DFT results

Q: What does LDA give for TiO2 crystallized in the anatase phase (I41/amd phase, (001) film, biaxial strain of +1%) (remark: not checked against measurements)?
A: The elastic strain energy relative to the stress-free state is 6.4 meV per formula unit and the average in-plane stress (tensile positive) is 3.1 GPa.

Q: What does r2SCAN-D4//ωB97X-D3(BJ) give for the gas-phase dissociative ionization e⁻ + AlMe2(nBu) → AlMe(nBu)⁺ + CH3 + 2 e⁻ (remark: not checked against measurements)?
A: The 0 K thermochemical threshold energy is 8.97 eV.

Task: estimate the PBEsol on HSE06 geometries result for interstitial N in InGaZnO4 (P2/m) (Ga and Zn ordered in rows, charge +2, spin 1/2, about Cs symmetry, nucleus: In with 6 O at 2.11 to 2.23 Å, 4.46 Å from the atom with the most spin, mean of 2 alike) (remark: the sign means little, as η is near 1).
Answer: quadrupolar coupling constant CQ of ¹¹⁵In 174 MHz

Task: estimate the HSE06 on r2SCAN geometries result for an O atom (bonded to 3 In and 1 Zn; 3.23 Å from the defect) at an O vacancy (charge 0; the missing O was bonded to 1 In and 3 Zn; nearest metals Zn at 1.5 Å, Zn at 1.6 Å, In at 2.0 Å, Zn at 3.1 Å and Ga at 3.6 Å) in amorphous multicomponent oxide with In, Ga and Zn cations in a mole ratio of 2:1:2 (remark: such values missed their lab check; a learned potential made the glass).
Answer: nuclear quadrupole coupling constant C_Q of ¹⁷O -1.83 MHz

Task: estimate the PBE0-D3(BJ)/SMD//B3LYP-D4 result for the aqueous cleavage of the Si-Si bond of Si(NH2)3-SiH3 (a cluster model of silicon-rich nitride) by HF (3 further explicit waters, etchant at 1 mol/L, an alternative to the lowest path found, associative path) (remark: this method missed its lab check).
Answer: ΔG‡ at 25 °C (maximum rise in G from the reactants or any prior minimum) 76.2 kJ/mol

Task: estimate the r2SCAN+rVV10//rev-vdW-DF2 result for the reaction iPr-dad* → CH3CH(CH3)NCHCH* + CH3CH(CH3)N* on Si-terminated NiSi2(111) (iPr-dad: 1,4-diisopropyl-1,4-diazabutadiene) (remark: not checked against measurements).
Answer: reaction energy for separately adsorbed reactants and products 0.54 eV

Q: What does r2SCAN give for the complex formed by a zirconium-for-hafnium substitution and interstitial oxygen (Zr(Hf)–O(i)) in monoclinic HfO2 (charge state -2)?
A: The Bader atomic charge at a single O site (distance to defect centre: 3.5 Å) is -1.36 e and the Bader atomic charge at a single O site (distance to defect centre: 3.6 Å) is -1.35 e.

Task: estimate the r2SCAN result for Ge (Fd-3m) with Ga on 1.56% of the Ge sites (6.8×10²⁰ cm⁻³) (periodic array of neutral dopants, at the undoped r2SCAN lattice, no spin-orbit coupling, conduction band edge taken at L) (remark: the same calculation in HSE06 missed its lab check).
Answer: shift of the absorption edge to higher energy in the dopant-free host with the same number of holes in jellium 0.644 eV, hole optical effective mass (undoped host, same hole concentration, jellium background) 0.288 m₀ and unscreened ħω_p (undoped host, same hole concentration in jellium) 1.81 eV

Q: What does ωB97M(2)//PBE0-D3(BJ) give for the gas-phase reaction Al(iBu)3 + NH3 → Al(iBu)2(NH2) + isobutane (remark: not checked against measurements)?
A: The reaction enthalpy at 298 K is -103.0 kJ/mol.

Task: estimate the r2SCAN+rVV10//rev-vdW-DF2 result for the splitting of surface-bound N2H4 into 2 surface-bound NH2 fragments on the (111) face of rhodium already carrying 3.0 CH2CHCH2 per square nanometer (surface cell area 1.01 nm²) (remark: the same calculation in rev-vdW-DF2 missed its lab check on clean surfaces' barriers; any barrier to entering the layer is left out; the slab's lower magnetic state isn't used).
Answer: ETS relative to the gas-phase reactant -0.82 eV

Task: estimate the HSE06 result for a nitrogen-for-silicon substitution (N(Si)) in zinc-blende Si0.5Ge0.5 (alloy with ordered site occupancy, spin-only moment 0 μ_B at charge state +1, 1 μ_B at charge state 0) (remark: such values missed their lab check).
Answer: emission bandwidth at 0 K for electron capture by a center of charge +1 0.08 eV and luminescence band width at 0 K for capture of a hole by the defect with charge 0 0.08 eV

Task: estimate the rev-vdW-DF2 result for SiH2N(CH3)2 on the Si/Ti-terminated (0001) surface of Ti5Si3 (remark: the program warned about an electronic state).
Answer: total net Bader charge summed over the adsorbate atoms -0.67 e, ΔΦ upon adsorption (1 adsorbate per 1.44 nm²) -0.48 eV and highest harmonic vibrational frequency of the adsorbate 3018 1/cm